Computed values

Compound, Symmetry, Method, Remark, Result
P42/mmc PtS(101) on R-3m CdCl2(0001), -, r²SCAN+rVV10, -, separation work 0.236 J m⁻²; minimum interfacial distance 3.39 Å; dipole-induced potential shift at the interface 0.115 eV
PbO/MoO3 bilayer, -, HSE06 with r²SCAN's spin-orbit shift, "unreliable, as it has next to no gap", calculated bandgap of the bottom layer 3.04 eV; calculated bandgap of the top layer 3.56 eV
As2Se3(010)/Au2O3(110) interface, -, r²SCAN+rVV10, -, minimum interfacial distance 1.73 Å; dipole-induced potential shift at the interface -1.02 eV
ordered Sr0.5Ca0.5Al2, Imm2, GGA-PBEsol, -, formation energy -0.27 eV atom⁻¹
rutile-structured TiO2(101)/Ta(110) interface, -, r²SCAN+rVV10, -, separation between the metal and substrate slabs 1.43 Å
TaN-terminated Ta2N(10−11)/Os(0001) interface, -, r²SCAN+rVV10, -, ideal work of separation (W_sep) 3.59 J m⁻²; metal–substrate work of adhesion Wa (not exceeding 2σ_metal) 3.59 J m⁻²; contact angle (CA) 90.8 deg; separation between the metal and substrate slabs 2.09 Å
Sr2GeSe4(010)/Ta3N5(001) interface, -, r²SCAN+rVV10, -, separation work 0.864 J m⁻²; minimum interfacial distance 2.53 Å; dipole-induced potential shift at the interface -0.596 eV
Si(100)/BaSe3(001) interface, -, r²SCAN+rVV10, -, separation work 1.14 J m⁻²; minimum interfacial distance 2.33 Å; dipole-induced potential shift at the interface -0.00391 eV
HfGeTe bilayer, -, r²SCAN+rVV10, -, layer-breathing force constant per unit area (Kz) 35.7 GPa/nm; interlayer shear stiffness 35.2 GPa/nm; interlayer gap between outermost atomic planes 3.03 Å
film of PbTe(100) on ScAlN2(010) [wurtzite (10-10)], -, r²SCAN+rVV10 with HSE06 band edges, -, VBO (film relative to the substrate) 1.10 eV; CBO (film relative to the substrate) -2.72 eV
film of AuBr(001) on CdBr2(0001), -, r²SCAN+rVV10 with HSE06 band edges, -, VBO (film relative to the substrate) 1.99 eV; CBO (film relative to the substrate) 0.607 eV
Mo0.75W0.25Te2/WTeS bilayer, -, HSE06 with r²SCAN's spin-orbit shift, -, calculated bandgap of the bottom layer 1.65 eV; calculated bandgap of the top layer 1.33 eV